Task: estimate the MACE-MPA-0 (machine-learned potential) result for Cu2PbO2 (space group I4_1/amd).
Answer: maximum zone-centre phonon frequency ω_max of the modelled cell 574.0 cm^-1

Q: What does PET-OMat-S (machine-learned potential) give for Ti3CuRh2 (space group P4/mmm)?
A: The maximum zone-centre phonon frequency ω_max of the modelled cell is 247.6 cm^-1.

Task: estimate the vdW-DF3-opt1 result for rock-salt magnesium selenide (space group Fm-3m).
Answer: maximum zone-centre phonon frequency ω_max of the modelled cell 322.9 cm^-1

Q: What does PET-OMat-S (machine-learned potential) give for Ti3Ni2In (space group P4/mmm)?
A: The maximum zone-centre phonon frequency ω_max of the modelled cell is 291.0 cm^-1.

Task: estimate the r2SCAN+D3(BJ)-ATM result for MgCaSrTeO6 (space group Cm).
Answer: maximum zone-centre phonon frequency ω_max of the modelled cell 773.4 cm^-1

Task: estimate the r2SCAN+D3(BJ)-ATM result for PtNaPO4 (space group I4/mcm).
Answer: maximum zone-centre phonon frequency ω_max of the modelled cell 1076 cm^-1

Task: estimate the BEEF-vdW result for HfZrIr2As2 (space group P-4m2).
Answer: maximum zone-centre phonon frequency ω_max of the modelled cell 232.6 cm^-1 and alloy formation enthalpy from the F-43m parent compounds ZrIrAs and HfIrAs -0.435 meV atom⁻¹

Task: estimate the DFT (PBEsol) result for BiBaO2I (space group Cmcm).
Answer: maximum zone-centre phonon frequency ω_max of the modelled cell 512.6 cm^-1

Task: estimate the DFT (PBEsol) result for ordered Cs0.25K0.25Li0.5Cl (space group Cmmm).
Answer: maximum zone-centre phonon frequency ω_max of the modelled cell 218.2 cm^-1

Q: What does HISS give for chalcopyrite lithium indium ditelluride (space group I-42d)?
A: The maximum zone-centre phonon frequency ω_max of the modelled cell is 321.3 cm^-1.

Q: What does MACE-MPA-0 (machine-learned potential) give for IrRuTiCd (space group Imm2)?
A: The maximum zone-centre phonon frequency ω_max of the modelled cell is 217.0 cm^-1.

Q: What does PET-OMat-S (machine-learned potential) give for IrHf (space group Cmmm)?
A: The maximum zone-centre phonon frequency ω_max of the modelled cell is 174.1 cm^-1.